According to DFT-r2SCAN, a defect pair of a barium substitutional on hafnium and a nitrogen substitutional on oxygen in monoclinic hafnium oxide [#14] (net charge +3, at the O lattice position having 3 Hf atoms 2.04 to 2.14 Å away) has a net atomic charge from Bader analysis for one O atom 5.6 Å from the center of the defect of -1.31 e.